{"formula": "Fe (elemental iron)", "sg": "Im-3m", "case": "antiferromagnetic order between adjacent (001) planes", "xc": "LDA", "mean density of states in a window of roughly ±0.4 eV centred on EF [states/eV per atom]": 2.835, "maximum local spin moment [μB]": 0.000, "expt.": "Fe (bcc, Im-3m): ordered moment 2.22 μB (for Fe, polarised neutron diffraction)"}